First-principles data

With r2SCAN, we obtain for Mn solute in ditantalum nitride (Ta2N) [#162] (element-rich limits at μ_i = μ_i(pure element) or where a vacancy formation energy reaches zero, other compounds neglected) (remark: not checked against measurements) an equilibrium activation energy of diffusion as an interstitial, from its most stable site (Ta-rich) of 5.48 eV and an equilibrium activation energy of diffusion as an interstitial, from its most stable site (N-rich) of 7.02 eV. Calculations on Sn solute in molybdenum disilicide (MoSi2) [#139] (element-rich limits at μ_i = μ_i(pure element) or where a vacancy formation energy reaches zero, other compounds neglected) with PBEsol on r2SCAN geometries (remark: not checked against measurements; may not be converged with the cell's size; a lower, disordered structure isn't counted; this route is in doubt) yield an equilibrium activation energy of diffusion as an interstitial, from its most stable site (Mo-rich) of 8.47 eV and an equilibrium activation energy of diffusion as an interstitial, from its most stable site (Si-rich) of 7.57 eV. Calculations on Mo solute in Ta4N3 [#139] (ordered structure, rich conditions bounded by elemental reservoirs or zero-cost vacancies, competing compounds excluded) with optB86b-vdW on r2SCAN geometries (remark: not checked against measurements; this route is in doubt) yield an equilibrium activation energy of diffusion as an interstitial, from its most stable site (Ta-rich) of 9.90 eV and an equilibrium activation energy of diffusion as an interstitial, from its most stable site (N-rich) of 10.69 eV. Calculations on dissolved Si in ZrN [Fm-3m] (rich limits set by the pure elements or spontaneous vacancies, ignoring other compounds) with PBEsol on r2SCAN geometries (remark: not checked against measurements; this route is in doubt) yield an equilibrium activation energy of diffusion as an interstitial, from its most stable site (Zr-rich) of 7.61 eV and an equilibrium activation energy of diffusion as an interstitial, from its most stable site (N-rich) of 8.82 eV. With r2SCAN, we obtain for Ru solute in hafnium diboride (HfB2) [#191] (element-rich limits at μ_i = μ_i(pure element) or where a vacancy formation energy reaches zero, other compounds neglected) (remark: not checked against measurements; may not be converged with the cell's size; this route is in doubt) an equilibrium activation energy of diffusion as an interstitial, from its most stable site (Hf-rich) of 7.66 eV and an equilibrium activation energy of diffusion as an interstitial, from its most stable site (B-rich) of 10.71 eV. Calculations on Si solute in ditungsten carbide (W2C) [#162] (element-rich limits at μ_i = μ_i(pure element) or where a vacancy formation energy reaches zero, other compounds neglected) with optB86b-vdW on r2SCAN geometries (remark: not checked against measurements) yield an equilibrium activation energy of diffusion as an interstitial, from its most stable site (W-rich) of 3.25 eV and an equilibrium activation energy of diffusion as an interstitial, from its most stable site (C-rich) of 3.33 eV. With r2SCAN, we obtain for Co solute in niobium (Nb) [#229] (remark: this method missed its lab check) an equilibrium activation energy of diffusion as an interstitial, from its most stable site of 2.07 eV. Calculations on Cu solute in zirconium (Zr) [#194] with RPBE on r2SCAN geometries (remark: the same calculation in r2SCAN missed its lab check; this route is in doubt) yield an equilibrium activation energy of diffusion as an interstitial, from its most stable site of 1.45 eV. Calculations on dissolved Zn in TiSi2 [Fddd] (rich limits set by the pure elements or spontaneous vacancies, ignoring other compounds) with RPBE on r2SCAN geometries (remark: not checked against measurements) yield an equilibrium activation energy of diffusion as an interstitial, from its most stable site (Ti-rich) of 2.97 eV and an equilibrium activation energy of diffusion as an interstitial, from its most stable site (Si-rich) of 2.20 eV. With optB86b-vdW on r2SCAN geometries, we obtain for Al solute in tantalum carbide (TaC) [#225] (element-rich limits at μ_i = μ_i(pure element) or where a vacancy formation energy reaches zero, other compounds neglected) (remark: not checked against measurements) an equilibrium activation energy of diffusion as an interstitial, from its most stable site (Ta-rich) of 9.63 eV and an equilibrium activation energy of diffusion as an interstitial, from its most stable site (C-rich) of 10.22 eV. Calculations on Au solute in titanium carbide (TiC) [#225] (element-rich limits at μ_i = μ_i(pure element) or where a vacancy formation energy reaches zero, other compounds neglected) with optB86b-vdW on r2SCAN geometries (remark: not checked against measurements) yield an equilibrium activation energy of diffusion as an interstitial, from its most stable site (Ti-rich) of 7.84 eV and an equilibrium activation energy of diffusion as an interstitial, from its most stable site (C-rich) of 6.98 eV. Calculations on Zn solute in pentatitanium trisilicide (Ti5Si3) [#193] (element-rich limits at μ_i = μ_i(pure element) or where a vacancy formation energy reaches zero, other compounds neglected) with optB86b-vdW on r2SCAN geometries (remark: not checked against measurements) yield an equilibrium activation energy of diffusion as an interstitial, from its most stable site (Ti-rich) of 2.35 eV and an equilibrium activation energy of diffusion as an interstitial, from its most stable site (Si-rich) of 1.58 eV.